Calculated properties

bismuth indium gallium oxide Bi4In8Ga4O21 (space group No. 8)
functional: PBEsol
volume: 14.1 Å³ per atom